Computed values

1. Pd8Be7Zn in Pm-3m: r2SCAN meta-GGA mass density 8.82 g/cm³, formation energy ΔEcp relative to the most competing phases 34 meV per atom, atomisation energy per atom 4.35 eV/atom, electronic DOS g(EF) 0.45 per eV per atom
2. Ni8O7 in Pmmm: r2SCAN meta-GGA mass density 6.90 g/cm³, formation energy ΔEcp relative to the most competing phases 97 meV per atom, atomisation energy per atom 4.78 eV/atom
3. SrGeTe2 in R-3m: r2SCAN+rVV10 mass density 5.42 g/cm³, formation energy ΔEcp relative to the most competing phases 125 meV per atom, atomisation energy per atom 3.68 eV/atom
4. NaSr3Ir2Ta2O12 in R-3: r2SCAN meta-GGA mass density 8.20 g/cm³, atomisation energy per atom 6.06 eV/atom, electronic DOS g(EF) 0.284 per eV per atom
5. ordered Hg0.5Zn0.5BeTe2 in I-4: r2SCAN meta-GGA mass density 6.15 g/cm³, formation energy ΔEcp relative to the most competing phases 19 meV per atom, atomisation energy per atom 2.73 eV/atom
6. CaIrO3 in P21/c: r2SCAN meta-GGA mass density 8.20 g/cm³, formation energy ΔEcp relative to the most competing phases 47 meV per atom, atomisation energy per atom 5.40 eV/atom
7. Mg4Ni4RuRh3In4 in P-43m: r2SCAN meta-GGA mass density 8.31 g/cm³, formation energy ΔEcp relative to the most competing phases 30 meV per atom, atomisation energy per atom 3.92 eV/atom, electronic DOS g(EF) 0.36 per eV per atom
8. Th2Tc3CoSi4 in Ccce: r2SCAN meta-GGA mass density 8.96 g/cm³, formation energy ΔEcp relative to the most competing phases 8 meV per atom, atomisation energy per atom 6.12 eV/atom, electronic DOS g(EF) 0.65 per eV per atom
9. Sr5La2Pd17 in Cmm2: r2SCAN meta-GGA mass density 8.84 g/cm³, formation energy ΔEcp relative to the most competing phases 21 meV per atom, atomisation energy per atom 4.28 eV/atom, electronic DOS g(EF) 0.40 per eV per atom
10. ZnGaAlGeP4 in I-4: r2SCAN+rVV10 mass density 3.73 g/cm³, formation energy ΔEcp relative to the most competing phases 11 meV per atom, atomisation energy per atom 3.78 eV/atom
11. NaHfO(AsO4) in Pna21: r2SCAN meta-GGA mass density 4.76 g/cm³, formation energy ΔEcp relative to the most competing phases 38 meV per atom, atomisation energy per atom 5.50 eV/atom
12. HfSnO3 in R-3: r2SCAN meta-GGA mass density 6.37 g/cm³, formation energy ΔEcp relative to the most competing phases 119 meV per atom, atomisation energy per atom 6.35 eV/atom
13. Sc23CmTe12S24 in Pmm2: r2SCAN+rVV10 mass density 3.95 g/cm³, formation energy ΔEcp relative to the most competing phases 32 meV per atom, atomisation energy per atom 5.35 eV/atom
14. Fe4Co3Pt in R-3m: r2SCAN meta-GGA mass density 10.13 g/cm³, formation energy ΔEcp relative to the most competing phases 55 meV per atom, atomisation energy per atom 5.01 eV/atom, electronic DOS g(EF) 0.80 per eV per atom
15. Li2BeNb2O5 in R3m: r2SCAN meta-GGA mass density 5.29 g/cm³, formation energy ΔEcp relative to the most competing phases 47 meV per atom, atomisation energy per atom 6.04 eV/atom
16. Ga3Al2O6(AsO4) in R-3: r2SCAN+rVV10 mass density 5.20 g/cm³, formation energy ΔEcp relative to the most competing phases 85 meV per atom, atomisation energy per atom 5.30 eV/atom
17. TlCoFe2Te3 in P21/m: r2SCAN meta-GGA mass density 7.61 g/cm³, formation energy ΔEcp relative to the most competing phases 56 meV per atom, atomisation energy per atom 3.43 eV/atom, electronic DOS g(EF) 0.50 per eV per atom
18. Zr3Ge2 in P4/mbm: r2SCAN meta-GGA mass density 7.14 g/cm³, formation energy ΔEcp relative to the most competing phases -3 meV per atom, atomisation energy per atom 5.86 eV/atom, electronic DOS g(EF) 0.76 per eV per atom
19. Hf5Si3 in I4/mcm: r2SCAN meta-GGA mass density 11.11 g/cm³, formation energy ΔEcp relative to the most competing phases 79 meV per atom, atomisation energy per atom 6.47 eV/atom, electronic DOS g(EF) 0.95 per eV per atom; vs experiment: Hf5Si3 (D8_8, P63/mcm): density 10.8 g/cm³ (possibly stabilised by C, N, O or B impurities, X-ray density)
20. ZrW4Al in P4/nmm: r2SCAN meta-GGA mass density 13.92 g/cm³, formation energy ΔEcp relative to the most competing phases 153 meV per atom, atomisation energy per atom 6.89 eV/atom, electronic DOS g(EF) 0.60 per eV per atom
21. In2Ti8N9 in P-3m1, no spin: r2SCAN meta-GGA mass density 5.81 g/cm³, atomisation energy per atom 6.11 eV/atom, electronic DOS g(EF) 0.332 per eV per atom
22. Ag2TiTe3 in C2/m: r2SCAN+rVV10 mass density 7.19 g/cm³, formation energy ΔEcp relative to the most competing phases 134 meV per atom, atomisation energy per atom 3.45 eV/atom, electronic DOS g(EF) 0.04 per eV per atom
23. Cs24O7Te4 in Pm: r2SCAN+rVV10 mass density 3.82 g/cm³, formation energy ΔEcp relative to the most competing phases 39 meV per atom, atomisation energy per atom 2.54 eV/atom, electronic DOS g(EF) 0.15 per eV per atom
24. Nb5Te4 in I4/m, no spin: r2SCAN meta-GGA mass density 8.10 g/cm³, atomisation energy per atom 5.03 eV/atom, electronic DOS g(EF) 0.574 per eV per atom